Calculated properties

1. polar orthorhombic (Pca21) ZrO2 with Sr on 6.25% of the cation sites and compensating vacancies on 3.12% of the O sites, with the dopants filling adjacent cation planes in turn, normal to the polar phase's b axis, stress-free Zr30Sr2O62 cell, monodomain, 1 = long axis, 3 = polarization direction with fluorite as the nonpolar reference: HSE06 (remark: not checked against measurements) piezoelectric constant d33 -1.1 pm/V, piezoelectric constant d31 -5.8 pm/V, piezoelectric constant d32 -2.8 pm/V, piezoelectric constant d15 -13.7 pm/V, piezoelectric constant d24 4.2 pm/V, piezoelectric constant d33,f of a clamped film (along c) -3.38 pm/V
2. wurtzite-type Al0.67Sc0.33N with boron substituted on 2.08% of the cation sites, 0 GPa, Al31Sc16BN48 quasirandom supercell, single configuration, one polar domain: LDA (remark: the same calculation in r2SCAN+rVV10 missed its lab check) piezoelectric constant d33 34.6 pm/V, piezoelectric constant d31 -12.4 pm/V, piezoelectric constant d15 -2.5 pm/V, piezoelectric constant d33,f of a clamped film (along c) 15.95 pm/V
3. HfO2 (Pca2₁) doped with Ce at 25% of the cation sublattice, no applied stress, random alloy modelled by one Hf24Ce8O64 SQS, single-domain, axis convention: 1 the longest axis, 3 parallel to P on the fluorite-referenced branch: r2SCAN (remark: not checked against measurements) piezoelectric constant d33 -1.9 pm/V, piezoelectric constant d31 -2.6 pm/V, piezoelectric constant d32 -1.4 pm/V, piezoelectric constant d15 -2.1 pm/V, piezoelectric constant d24 8.1 pm/V, piezoelectric constant d33,f of a clamped film (along c) -3.26 pm/V
4. Pca21-phase ZrO2 with germanium on 3.12% of its cation sites and charge-uncompensated vacancies on 1.56% of its O sites, no applied stress, random alloy modelled by one Zr31GeO63 SQS, single-domain, axis convention: 1 the longest axis, 3 parallel to P on the fluorite-referenced branch: r2SCAN+rVV10 (remark: not checked against measurements) piezoelectric constant d33 -3.0 pm/V, piezoelectric constant d31 -2.6 pm/V, piezoelectric constant d32 -3.6 pm/V, piezoelectric constant d15 -4.8 pm/V, piezoelectric constant d24 8.5 pm/V, piezoelectric constant d33,f of a clamped film (along c) -4.88 pm/V
5. wurtzite-type Al0.67Sc0.33N with boron substituted on 12.5% of the cation sites, 0 GPa, Al26Sc16B6N48 quasirandom supercell, single configuration, one polar domain: r2SCAN+rVV10 (remark: this method missed its lab check) piezoelectric constant d33 24.7 pm/V, piezoelectric constant d31 -8.6 pm/V, piezoelectric constant d15 -2.5 pm/V, piezoelectric constant d33,f of a clamped film (along c) 13.02 pm/V
6. HfO2:Ba (Pca2₁, 6.25% cation-site substitution, 3.12% of O sites vacant for charge balance), no applied stress, random alloy modelled by one Hf30Ba2O62 SQS, single-domain, axis convention: 1 the longest axis, 3 parallel to P on the fluorite-referenced branch: HSE06 (remark: not checked against measurements) piezoelectric constant d33 -1.9 pm/V, piezoelectric constant d31 -4.2 pm/V, piezoelectric constant d32 -3.6 pm/V, piezoelectric constant d15 -7.6 pm/V, piezoelectric constant d24 3.1 pm/V, piezoelectric constant d33,f of a clamped film (along c) -4.07 pm/V
7. Mg-Si co-doped wurtzite AlN with 16.7% Mg and 16.7% Si on the cation sites, 0 GPa, Al32Mg8Si8N48 quasirandom supercell, single configuration, one polar domain: r2SCAN (remark: the same calculation in r2SCAN+rVV10 missed its lab check) piezoelectric constant d33 5.3 pm/V, piezoelectric constant d31 -2.2 pm/V, piezoelectric constant d15 -2.6 pm/V, piezoelectric constant d33,f of a clamped film (along c) 4.01 pm/V
8. Mg-Nb co-doped wurtzite GaN with 25% Mg and 12.5% Nb on the cation sites, 0 GPa, Ga30Mg12Nb6N48 quasirandom supercell, single configuration, one polar domain: PBEsol (remark: the same calculation in r2SCAN+rVV10 missed its lab check) piezoelectric constant d33 7.7 pm/V, piezoelectric constant d31 -3.1 pm/V, piezoelectric constant d15 -3.6 pm/V, piezoelectric constant d33,f of a clamped film (along c) 5.25 pm/V
9. polar orthorhombic (Pca21) HfO2 with Sr on 3.12% of the cation sites and compensating vacancies on 1.56% of the O sites, stress-free, one quasi-random Hf31SrO63 cell, single domain, axis 1 the long one and 3 along the polarization as counted from fluorite: r2SCAN (remark: not checked against measurements) piezoelectric constant d33 -1.6 pm/V, piezoelectric constant d31 -3.5 pm/V, piezoelectric constant d32 -2.3 pm/V, piezoelectric constant d15 -3.6 pm/V, piezoelectric constant d24 5.8 pm/V, piezoelectric constant d33,f of a clamped film (along c) -3.25 pm/V
10. wurtzite-type GaN with ytterbium substituted on 8.33% of the cation sites, 0 GPa, Ga44Yb4N48 quasirandom supercell, single configuration, one polar domain: r2SCAN (remark: the same calculation in r2SCAN+rVV10 missed its lab check) piezoelectric constant d33 4.3 pm/V, piezoelectric constant d31 -2.0 pm/V, piezoelectric constant d15 -3.1 pm/V, piezoelectric constant d33,f of a clamped film (along c) 3.00 pm/V
11. HfO2:Y (Pca2₁, 12.5% cation-site substitution, 3.12% of O sites vacant for charge balance), no applied stress, random alloy modelled by one Hf28Y4O62 SQS, single-domain, axis convention: 1 the longest axis, 3 parallel to P on the fluorite-referenced branch: PBEsol (remark: not checked against measurements) piezoelectric constant d33 -1.0 pm/V, piezoelectric constant d31 3.2 pm/V, piezoelectric constant d32 -3.6 pm/V, piezoelectric constant d15 5.6 pm/V, piezoelectric constant d24 9.5 pm/V, piezoelectric constant d33,f of a clamped film (along c) -1.30 pm/V
12. Mg-Hf co-doped wurtzite AlN with 12.5% Mg and 12.5% Hf on the cation sites, 0 GPa, Al36Mg6Hf6N48 quasirandom supercell, single configuration, one polar domain: PBEsol (remark: the same calculation in r2SCAN+rVV10 missed its lab check) piezoelectric constant d33 18.5 pm/V, piezoelectric constant d31 -6.6 pm/V, piezoelectric constant d15 -2.9 pm/V, piezoelectric constant d33,f of a clamped film (along c) 11.42 pm/V
13. wurtzite-type Al0.75Sc0.25N with indium substituted on 12.5% of the cation sites, 0 GPa, Al30Sc12In6N48 quasirandom supercell, single configuration, one polar domain: HSE06 (remark: the same calculation in r2SCAN+rVV10 missed its lab check) piezoelectric constant d33 13.4 pm/V, piezoelectric constant d31 -5.2 pm/V, piezoelectric constant d15 -3.1 pm/V, piezoelectric constant d33,f of a clamped film (along c) 8.17 pm/V
14. w-Al0.67Sc0.33N:(Hf,C) with Hf substituting 4.17% of cations and C substituting 4.17% of anions, 0 GPa, Al30Sc16Hf2C2N46 quasirandom supercell, single configuration, one polar domain: r2SCAN+rVV10 (remark: this method missed its lab check) piezoelectric constant d33 28.6 pm/V, piezoelectric constant d31 -9.9 pm/V, piezoelectric constant d15 -1.8 pm/V, piezoelectric constant d33,f of a clamped film (along c) 14.85 pm/V
15. ZrO2:Sr (Pca2₁, 9.38% cation-site substitution, 4.69% of O sites vacant for charge balance), no applied stress, random alloy modelled by one Zr29Sr3O61 SQS, single-domain, axis convention: 1 the longest axis, 3 parallel to P on the fluorite-referenced branch: HSE06 (remark: not checked against measurements; the polar phase is strongly distorted) piezoelectric constant d33 -2.3 pm/V, piezoelectric constant d31 -0.3 pm/V, piezoelectric constant d32 -2.8 pm/V, piezoelectric constant d15 1.6 pm/V, piezoelectric constant d24 9.4 pm/V, piezoelectric constant d33,f of a clamped film (along c) -3.30 pm/V
16. hexagonal wurtzite GaN with 2.08% anion-site As doping, Ga48N47As periodic cell, no epitaxial constraint, relaxed lattice, free of domain walls: r2SCAN (remark: the same calculation in r2SCAN+rVV10 missed its lab check) piezoelectric constant d33 2.4 pm/V, piezoelectric constant d31 -1.2 pm/V, piezoelectric constant d15 -2.8 pm/V, piezoelectric constant d33,f of a clamped film (along c) 1.77 pm/V
17. wurtzite Zn0.67Mg0.33O with Se on 8.33% of the anion sites, stress-free, one quasi-random Zn32Mg16O44Se4 cell, single domain: PBEsol (remark: the same calculation in r2SCAN+rVV10 missed its lab check) piezoelectric constant d33 14.1 pm/V, piezoelectric constant d31 -6.6 pm/V, piezoelectric constant d15 -11.7 pm/V, piezoelectric constant d33,f of a clamped film (along c) 7.41 pm/V
18. Sr-Sn co-doped wurtzite GaN with 12.5% Sr and 12.5% Sn on the cation sites, 0 GPa, Ga36Sr6Sn6N48 quasirandom supercell, single configuration, one polar domain: r2SCAN+rVV10 (remark: this method missed its lab check; the gap is narrow, which makes responses unsure) piezoelectric constant d33 4.3 pm/V, piezoelectric constant d31 -2.2 pm/V, piezoelectric constant d15 -4.8 pm/V, piezoelectric constant d33,f of a clamped film (along c) 2.79 pm/V
19. wurtzite Al0.67Sc0.33N with Be on 4.17% of the cation sites and O on 4.17% of the anion sites, stress-free, one quasi-random Al30Sc16Be2N46O2 cell, single domain: r2SCAN (remark: the same calculation in r2SCAN+rVV10 missed its lab check) piezoelectric constant d33 21.0 pm/V, piezoelectric constant d31 -7.5 pm/V, piezoelectric constant d15 -2.1 pm/V, piezoelectric constant d33,f of a clamped film (along c) 12.03 pm/V
20. ZrO2:Sc (Pca2₁, 6.25% cation-site substitution, 1.56% of O sites vacant for charge balance), no applied stress, random alloy modelled by one Zr30Sc2O63 SQS, single-domain, axis convention: 1 the longest axis, 3 parallel to P on the fluorite-referenced branch: PBEsol (remark: not checked against measurements) piezoelectric constant d33 -2.1 pm/V, piezoelectric constant d31 -1.7 pm/V, piezoelectric constant d32 -3.1 pm/V, piezoelectric constant d15 -2.7 pm/V, piezoelectric constant d24 10.0 pm/V, piezoelectric constant d33,f of a clamped film (along c) -3.69 pm/V
21. wurtzite AlN with B on 2.08% of the cation sites, stress-free, one quasi-random Al47BN48 cell, single domain: r2SCAN (remark: the same calculation in r2SCAN+rVV10 missed its lab check) piezoelectric constant d33 4.8 pm/V, piezoelectric constant d31 -2.0 pm/V, piezoelectric constant d15 -2.2 pm/V, piezoelectric constant d33,f of a clamped film (along c) 3.72 pm/V
22. wurtzite Al0.67Sc0.33N with Mg on 8.33% of the cation sites and O on 8.33% of the anion sites, stress-free, one quasi-random Al28Sc16Mg4N44O4 cell, single domain: r2SCAN (remark: the same calculation in r2SCAN+rVV10 missed its lab check) piezoelectric constant d33 31.0 pm/V, piezoelectric constant d31 -10.9 pm/V, piezoelectric constant d15 -2.2 pm/V, piezoelectric constant d33,f of a clamped film (along c) 15.54 pm/V
23. wurtzite GaN with Sc on 33.3% of the cation sites, with the dopants filling adjacent basal planes in turn, stress-free, Ga32Sc16N48 cell, single domain: PBEsol (remark: the same calculation in r2SCAN+rVV10 missed its lab check) piezoelectric constant d33 5.6 pm/V, piezoelectric constant d31 -2.5 pm/V, piezoelectric constant d15 -6.5 pm/V, piezoelectric constant d33,f of a clamped film (along c) 3.56 pm/V
24. polar orthorhombic (Pca21) Hf0.5Zr0.5O2 with Nb on 12.5% of the cation sites and compensating vacancies on 3.12% of the cation sites, stress-free, one quasi-random Zr14Hf13Nb4O64 cell, single domain, axis 1 the long one and 3 along the polarization as counted from fluorite: PBEsol (remark: not checked against measurements) piezoelectric constant d33 -3.3 pm/V, piezoelectric constant d31 -5.4 pm/V, piezoelectric constant d32 -4.1 pm/V, piezoelectric constant d15 -4.2 pm/V, piezoelectric constant d24 5.7 pm/V, piezoelectric constant d33,f of a clamped film (along c) -5.97 pm/V